Q: What does MS2 give for Ge1 La1 Si1 in P6/mmm, #191?
A: The formation energy from the elements is -0.6 eV atom⁻¹.

Q: What does r2SCAN+SOC give for As4 Mg1 Pb2 Zn1 in I4̄, #82?
A: The formation energy from the elements is -0.2 eV atom⁻¹.

Q: What does N12 give for Mg6 S5 in C2/m, #12?
A: The formation energy from the elements is -1.0 eV atom⁻¹.

Task: estimate the HSE result for As1 Cu1 Mg1 in P6₃/mmc, #194 (remark: doubtful: it includes the strain energy of another functional's geometry).
Answer: formation energy from the elements -0.4 eV atom⁻¹